At the G0W0@ωB97X-D3(BJ)//ωB97X-D3(BJ) level, gaseous Cu(acac)2 (name: bis(acetylacetonato)copper) (remark: not checked against measurements) shows a binding energy of occupied level 25 (counted from the highest, with levels of like energy grouped) of 13.5 eV, a binding energy of occupied level 26 (counted from the highest, with levels of like energy grouped) of 13.5 eV, a binding energy of occupied level 27 (counted from the highest, with levels of like energy grouped) of 13.6 eV, a binding energy of occupied level 28 (counted from the highest, with levels of like energy grouped) of 13.7 eV, a binding energy of occupied level 29 (counted from the highest, with levels of like energy grouped) of 14.2 eV and a binding energy of occupied level 30 (counted from the highest, with levels of like energy grouped) of 14.2 eV.
According to G0W0@ωB97X-D3(BJ)//ωB97X-D3(BJ), gaseous SiF2(NHtBu) (name: (tert-butylamido)difluorosilicon) (remark: not checked against measurements) has a binding energy of occupied level 25 (counted from the highest, with levels of like energy grouped) of 24.8 eV, a binding energy of occupied level 26 (counted from the highest, with levels of like energy grouped) of 28.1 eV, a binding energy of occupied level 27 (counted from the highest, with levels of like energy grouped) of 36.9 eV and a binding energy of occupied level 28 (counted from the highest, with levels of like energy grouped) of 37.4 eV.
According to G0W0@ωB97X-D3(BJ)//ωB97X-D3(BJ), gaseous CoCp(chd) (name: (1,3-cyclohexadiene)(cyclopentadienyl)cobalt) (remark: not checked against measurements) has a binding energy of occupied level 25 (counted from the highest, with levels of like energy grouped) of 23.6 eV, a binding energy of occupied level 26 (counted from the highest, with levels of like energy grouped) of 26.0 eV and a binding energy of occupied level 27 (counted from the highest, with levels of like energy grouped) of 27.0 eV.